harmonic transition-state theory on r2SCAN+rVV10//rev-vdW-DF2 predicts that the reaction SiHCl3* → SiHCl2* + Cl* on Si-terminated tetragonal MoSi2(112) precovered with 3.6 (Cp) per nm² (simulation cell of 1.65 nm² in the surface plane) (remark: the same calculation in rev-vdW-DF2 missed its lab check on clean surfaces' barriers; the barrier may be too high, as the path starts above the reactants' lowest state; the layer rearranges into a higher form than its reference, and a lower one may exist; the search may have missed a lower arrangement of the layer; DFT didn't follow the whole path) has a log10 of the forward rate constant in s⁻¹ (200 °C) of -8.2, a log10 of the forward rate constant in s⁻¹ (300 °C) of -4.7, a log10 of the forward rate constant in s⁻¹ (400 °C) of -2.3 and a log10 of the reaction probability per collision from the gas (300 °C, if the layer doesn't block it) of -18.0.
r2SCAN predicts that an H on metal at interstitial H (charge -1) in amorphous In-Ga oxide (In:Ga = 2:1) (remark: such values missed their lab check, which had only other elements; a learned potential made the glass; some sites aren't minima in HSE06; some sites include a lasting rearrangement of the glass; most sites probably have a lower form) has a size of the quadrupole coupling C_Q of ²H (mean over the 14 sites where it's bonded to 2 In) of 0.054 MHz, a size of the quadrupole coupling C_Q of ²H (mean over the 3 sites where it's bonded to 3 In) of 0.043 MHz and a size of the quadrupole coupling C_Q of ²H (mean over the 8 sites where it's bonded to 1 In and 1 Ga) of 0.067 MHz.
TASK gives V on Si's site near the interface of SiO2 on the polar faces of 4H-SiC (1.3 Å into the 4H-SiC from interface 2, the C face, (000-1), of 4H-SiC against SiO2, at a site bonded to 4 C) (remark: one site in one model; includes a wider rearrangement of the stack; not converged with the cell's size) an effective correlation energy U (charge -1) of 0.77 eV and an effective correlation energy U (charge -2) of 0.40 eV.
PBE0-D3(BJ) on r2SCAN+rVV10 geometries gives the reaction Te-O + H2O → Te-OH + H-O of one molecule with one Te-O bond in amorphous TeO2 (at one 1.88 Å bond picked for a low product, with the attacked Te bonded to 3 O, and the leaving O to 2 Te at an angle of 129° to the bond) (remark: a learned potential made the glass; the molecule splits at another bond first; the attacked bond doesn't fully break) a calculated gap of the cell at Γ (in the product) of 4.49 eV.
rev-vdW-DF2 gives the band of the Hf-N stretch of N bonded to two C and Hf (mixed with the skeletal bend at N bonded to two C and Hf; rock of CH3 bonded to N; 2 modes per cell) at the reacting site after the step Ge-O-H* + Hf(NMe2)4 → Ge-O-Hf(NMe2)3* + HNMe2 (earlier: GeCl4 binds at O-H and loses Cl as HCl, then H2O replaces the grafted group's Cl with OH, releasing HCl (three times)) on low-cristobalite SiO2(101) (single-silanol coverage: 4.9 nm⁻²) (lateral cell size 1.6 nm²) (remark: the product may have lower forms) a mean length of the stretching bonds of 2.072 Å.
r2SCAN+rVV10 predicts that wurtzite GaN with 16.7% In on the cation sublattice ((0001) film with εxx = εyy = -1% in the film plane, one Ga40In8N48 SQS supercell, all dipoles reversed together via the layered hexagonal structure) has a mean travel of the anions relative to the cations of 1.328 Å and an effective charge of an anion over its travel of -2.94 e.
HSE06-D3(BJ)//r2SCAN+rVV10 predicts that the etch step *AsH2 + *AsH → *As + AsH3(g) (AsH3 forming from AsH2 and a neighbouring AsH; once the site has reacted with 3 HCl) on clean GaAs(110) surface (periodic slab with a lateral area of 1.35 nm²) (remark: its k-points omit Γ, so the gap may be too wide) has a calculated gap of the thin slab with its surface states (at the transition state) of 2.02 eV.
ωB97M-V/C-PCM//B3LYP-D4 predicts that acid hydrolysis of the Si–O bond in the low-k organosilicate cluster model Si(CH3)2(OH)-OH by aqueous H3O⁺ (extra explicit waters: 3, etchant: 1 M, mechanism: associative) (remark: this method missed its lab check; in ωB97M-V/SMD it lies below a neighboring minimum, so is no barrier from that side; probably too high, as the hydronium must stay beside the bond) has a Gibbs energy of the first transition state relative to the separated reactants (Si-O forms and H transfer, 25 °C) of 70.7 kJ/mol and a Gibbs energy of the second transition state relative to the separated reactants (Si-O breaks and H transfer, 25 °C) of 69.2 kJ/mol.
r2SCAN gives an O atom (bonded to 2 Ga and 1 Zn; 3.28 Å from the defect) at interstitial H (charge -1; as a hydroxyl; nearest metals Ga at 2.4 Å, Ga at 2.6 Å, Ga at 2.9 Å, Zn at 3.0 Å and Ga at 3.1 Å) in amorphous Ga-Zn oxide (Ga:Zn = 2:1) (remark: such values missed their lab check; a learned potential made the glass; metals trap two of the electrons) a quadrupole coupling C_Q of ¹⁷O of 5.81 MHz and a field-gradient asymmetry η of 0.41.
rev-vdW-DF2 gives Sc in place of one Si atom 5.3 Å below the Si-terminated ZrSi2(021) surface (axes c < a < b) a height of Sc above the clean surface's top atoms of -5.27 Å, a displacement of Sc from the lattice site of 0.06 Å, a distance from Sc to the nearest Si of 2.71 Å, a distance from Sc to the nearest Zr of 2.93 Å, a Bader charge of Sc of 1.23 e and a largest displacement of a host atom of 0.21 Å.
r2SCAN+rVV10 predicts that ZrS2 [#164] (1T phase, slip plane (0001), shear direction [2-1-10], remaining stresses relaxed to zero) (remark: the indices depend on the axes' setting, which may be turned 180° about c from the usual one) has a true shear stress (at 9.6% shear strain) of 0.50 GPa, a true shear stress (at 10.5% shear strain) of 0.49 GPa and a true shear stress (at 14% shear strain) of 0.35 GPa.
G0W0@ωB97X-D3(BJ)//ωB97X-D3(BJ) predicts that gaseous Hf(NMe2)2(OEt) (name: bis(dimethylamido)(ethoxo)hafnium) (remark: not checked against measurements) has a binding energy of occupied level 1 (counted from the highest, with levels of like energy grouped) of 5.7 eV, a binding energy of occupied level 2 (counted from the highest, with levels of like energy grouped) of 8.1 eV, a binding energy of occupied level 3 (counted from the highest, with levels of like energy grouped) of 8.4 eV, a binding energy of occupied level 4 (counted from the highest, with levels of like energy grouped) of 10.1 eV, a binding energy of occupied level 5 (counted from the highest, with levels of like energy grouped) of 10.4 eV and a binding energy of occupied level 6 (counted from the highest, with levels of like energy grouped) of 11.3 eV.
PBEsol on r2SCAN geometries predicts that Os_Ir in Ir [#225] (remark: not checked against measurements) has a solution energy (against bulk Os) of -0.03 eV.
PBE0-D3(BJ)//ωB97X-D3(BJ) gives the gas-phase dissociative electron attachment e⁻ + LaCp2(SH) → LaCp2 + SH⁻ (remark: not checked against measurements) a thermochemical threshold energy at 0 K of 1.78 eV.
HSE06 ΔSCF on r2SCAN+rVV10 geometries gives a C atom (in C6H14N; bonded to 3 H and C; one of 4 alike) of the adsorbed product of the step SiH3(NiPr2) → SiH3* + NiPr2* on bare Ge(100), with buckled dimers (p(2×2)) (coverage 0.78 per nm²) (remark: not checked against measurements; the product may have lower forms) a core-level C 1s binding-energy shift (relative to C bonded to 3 H and C in gaseous SiH3(NiPr2)) of -1.11 eV.
r2SCAN gives Ru [#225] (under uniaxial strain perpendicular to (111), in-plane lattice parameters fixed) (remark: run without spin, though a magnetic state lies lower at the highest stress; past the first instability in r2SCAN) an in-plane normal stress (along [1-10], at the highest stress, positive in tension) of 16.0 GPa, an in-plane normal stress (perpendicular to [1-10] in the plane, at the highest stress, positive in tension) of 16.0 GPa, a shortest Ru-Ru distance (among the unstrained crystal's neighbours, at the highest stress) of 2.68 Å and a longest Ru-Ru distance (among the unstrained crystal's neighbours, at the highest stress) of 3.01 Å.
PBEsol ΔSCF on r2SCAN geometries gives a Hf atom (bonded to 1 N at 2.03 Å and 5 O at 2.11 to 2.21 Å; bonded to the added N; 3.2 Å into the monoclinic HfO2(010) from the electrode's outer plane) at N on O's site (4.5 Å into the monoclinic HfO2(010) from the electrode's outer plane) in a stack of monoclinic-phase HfO2(010) capacitor with Mo(110) electrodes and 5.6 excess O atoms per nm² (remark: atoms' shifts narrowly missed their lab check; one small model of the interface; the oxide's binding energies are probably too high) a difference of the Hf 4f binding energy from that of gaseous HfF4 (the solid's counted from the Fermi level, and the gas's from the vacuum level) of -9.06 eV.
TASK on r2SCAN geometries gives Mo_Zn-doped Zn2SnO4 (P4122) at 6.25% site fraction, 1.5×10²¹ Mo/cm³ (r2SCAN cell dimensions of the dopant-free crystal, periodic neutral dopants on 6-coordinate sites with O ligands, spin-orbit effects excluded) (remark: not checked against measurements) a shift of the valence band edge on doping (aligned at the host's cores) of -0.099 eV, a spectral weight kept by the valence band edge of 84 %, a share of the valence band edge on Mo of 0.4 %, a spin splitting of the valence band edge (minority minus majority) of 0.022 eV, a shift of the conduction band edge on doping (aligned at the host's cores) of -0.061 eV and a spectral weight kept by the conduction band edge of 98 %.
harmonic transition-state theory on optB88-vdW//rev-vdW-DF2 gives the reaction SiH2I2* → SiHI2* + H* on Si-terminated C54-TiSi2(111) precovered with 3.9 (Cp) per nm² (simulation cell of 1.82 nm² in the surface plane) (remark: the same calculation in rev-vdW-DF2 missed its lab check on clean surfaces' barriers; an adsorbed state may be short-lived; it may split as it lands; the layer has a lower arrangement that the search missed; the layer rearranges into a higher form than its reference, and a lower one may exist; only an estimate, as no saddle converged) a log10 of the forward rate constant in s⁻¹ (200 °C) of -1.3, a log10 of the forward rate constant in s⁻¹ (300 °C) of 1.0 and a log10 of the forward rate constant in s⁻¹ (400 °C) of 2.7.
rev-vdW-DF2 predicts that MoO2Cl2 adsorbate on c(2×2) Cl/Cu(100), 0.5 ML Cl at fourfold hollows (molecular adsorption, coverage 0.99 nm⁻²) (remark: not checked against measurements) has an adsorption energy (negative if bound) of -0.35 eV.
ωB97M-V//r2SCAN+rVV10 predicts that the reaction O-H* + O-AlMe(OiPr)* → (O)2Al(OiPr)* + CH4 (later ligand exchange; following O-H* + AlMe2(OiPr) → O-AlMe(OiPr)* + CH4; the grafted Al is bonded to one O and one OH of the surface) on amorphous Ta2O5 with 4.7 OH per nm² (1.27 nm² cell) (remark: r2SCAN+rVV10 missed its lab check on barriers; may be largely strain; one patch of a glass that a learned potential made) has an activation barrier of 1.04 eV and a reverse barrier (from the adsorbed products) of 1.56 eV.
r2SCAN gives amorphous Ta2N with one added W atom (seeded in the largest open-volume sites and relaxed, site-averaged) (remark: this method missed its lab check; a learned potential made the glass; the glass settled further at some sites; a lower path may be missing; an estimate, as the glass settled further at some sites; single hops understate the barrier to diffusion) a solution energy at the easiest hop's saddle (against bulk W) of 2.82 eV.
LDA + Kubo-Greenwood on PBEsol geometries gives a random distribution of Zn on the Mo sublattice of Mo [#229] (6.0 defects per 100 lattice sites, static lattice, directionally averaged) a residual resistivity of 36.2 μΩ cm and a residual resistivity per defect concentration of 6.0 μΩ cm per % of sites.
r2SCAN+rVV10//rev-vdW-DF2 predicts that SiH2Cl2* dissociation to SiHCl2* + H* on the (110) face of Si-terminated Mo3Si carrying 3.7 PF3 per nm² (simulation cell of 1.35 nm² in the surface plane) (remark: the same calculation in rev-vdW-DF2 missed its lab check on clean surfaces' barriers; the layer rearranges into a higher form than its reference, and a lower one may exist) has a reverse activation barrier from the separately adsorbed products of 0.33 eV, an energy of the transition state relative to the gas-phase reactant of -0.74 eV and an energy of the transition state less that on the clean surface, both relative to the gas of 0.74 eV.
HSE06 on r2SCAN geometries gives an O atom (bonded to 3 In and 1 Ga; 3.73 Å from the defect) at an O vacancy with one H 4.0 Å away (charge -1; as H on metal; the missing O was bonded to 2 In and 2 Zn; the metals nearest to the vacant site are Ga at 1.6 Å, In at 1.6 Å, Zn at 2.1 Å, Ga at 3.2 Å and Zn at 3.4 Å) in a-InGaZnO (In:Ga:Zn = 3:1:1) (remark: such values missed their lab check; a learned potential made the glass; it may ionize in a larger cell; metals trap two of the electrons, and in HSE06 such forms are almost never as stable as charge +1) a quadrupole coupling C_Q of ¹⁷O of 3.57 MHz.
LDA on r2SCAN+rVV10 geometries gives an isolated slab with 6 metal-atom layers built from bulk ferroelectric Pca21 ZrO2 in the (001) orientation (polar axis [001], (1×2) slab, 2 OH⁻/H⁺ adsorbed on the positive/negative faces and 1 Zr-site Hf per 53 Å² cell, dopants in the first cation layer of the positively polarized face) (remark: not checked against measurements; sensitive to the arrangement of H) a change on doping in the vacuum-level step (polarization's positive face minus polarization's negative face) of 0.05 eV.
r2SCAN gives a Zn atom (bonded to 4 O; 3.08 Å from the defect) at an O vacancy holding one H (charge -1; as H on metal; the missing O was bonded to 1 In and 3 Zn; nearest metals Zn at 1.9 Å, Zn at 2.1 Å, Zn at 2.1 Å, In at 2.2 Å and Zn at 3.1 Å) in amorphous oxide of In and Zn in the atomic ratio 1:3 (remark: such values missed their lab check; a learned potential made the glass; it may ionize in a larger cell; metals trap two of the electrons, and in HSE06 such forms are almost never as stable as charge +1) a quadrupole coupling C_Q of ⁶⁷Zn of 26.2 MHz and a field-gradient asymmetry η of 0.34.
DD-r2SCAN predicts that a vacancy of Si next to interstitial O in 4H-SiC [P63mc] (on the hexagonal site of Si, net spin 1 μB at charge +1 and 0 μB at charge 0) (remark: the same atoms are lower as another defect; the spin is unsure; may be a broken-symmetry spin state) has a mass-weighted displacement ΔQ between the charge states (+1/0) of 2.66 amu^½ Å and a largest displacement of an atom between the charge states (+1/0) of 0.42 Å.
PBEsol on r2SCAN geometries predicts that an interstitial Ni atom in organosilicate glass (SiCOH) with one methyl per three Si atoms (q = +1 e, Fermi level in mid-gap, arithmetic mean over the global-minimum sites of the cells) (remark: not checked against measurements; the glass is a bond-switching model) has a solution energy (against bulk Ni) of 3.20 eV and a solution energy (against a free Ni atom) of -2.26 eV.
LAK on r2SCAN geometries gives an O atom (bonded to 2 In and 2 Zn; 3.84 Å from the defect) at interstitial H (charge -1; as a hydroxyl; nearest metals Zn at 2.3 Å, Zn at 2.5 Å, In at 2.6 Å, In at 2.6 Å and In at 2.8 Å) in amorphous oxide of In and Zn in the atomic ratio 1:2 (remark: such values missed their lab check; a learned potential made the glass; it may ionize in a larger cell; metals trap two of the electrons, and in HSE06 such forms are almost never as stable as charge +1; includes a lasting rearrangement of the glass) a quadrupole coupling C_Q of ¹⁷O of 2.76 MHz.
HISS gives C on Ga's site with added H near the interface of Si3N4 on the polar faces of GaN (3.7 Å deep in GaN, interface 1, Ga-face (0001) GaN/Si3N4) (remark: one site in one model; the passivant doesn't stay bonded at the defect; not checked against measurements) a binding energy (positive if bound) relative to a free H atom (charge +2 before and after) of 4.39 eV, a binding energy (positive if bound) relative to a free H atom (charge +1 before and after) of 3.08 eV, a binding energy (positive if bound) relative to a free H atom (Fermi level at the VBM of GaN) of 4.39 eV and a binding energy (positive if bound) relative to a free H atom (Fermi level at mid-gap of GaN) of 3.58 eV.
HSE06 predicts that a Ge atom (bonded to 3 Si at 2.40 to 2.47 Å; 2.1 Å from the defect's centre; 2.0 Å into the Si0.5Ge0.5 from the interface) at a Si vacancy (charge -1; spin moment 1 μB; 0.7 Å into the Si0.5Ge0.5 from the interface) in a stack of pseudomorphic Si0.5Ge0.5 on Si(001) (remark: one small model of the interface) has an intrinsic-atomic-orbital (IAO) charge of Ge (ground state) of -0.19 e.